Computed values

Task: estimate the r²SCAN+SOC result for Cu3Au-type Ni3In.
Answer: density of states within about 0.2 eV of the Fermi level 0.714 states/eV per atom, largest spin moment on one atom 0.342 μB and largest orbital moment on one atom, in size 0.025 μB

Task: estimate the r²SCAN+D3(BJ)-ATM result for TiRuSi [I4mm].
Answer: formation energy -0.67 eV/atom